Simulation summary

* Y5SiSe5 in C2/m, (100) surface, 12.1 Å film: LDA work function 3.75 eV